Task: estimate the PBEsol result for the band of the bend of CH bonded to two C and Hf (the 6th highest in wavenumber of 6 such; 3 modes per cell) at the reacting site after the step O-H* + O-Hf(C5H5)(NMe2)2* → (O)2Hf(C5H5)(NMe2)* + HNMe2 (earlier: HfCp(NMe2)3 binds at O-H and loses NMe2 as HNMe2) on OH-terminated amorphous SiO2 (4.1 OH nm⁻²) (cell covering 1.5 square nanometres) (remark: not checked against measurements; one small patch, and a learned potential made the glass; the product may have lower forms).
Answer: IR intensity per cell from the dynamic dipole normal to the surface 78 km/mol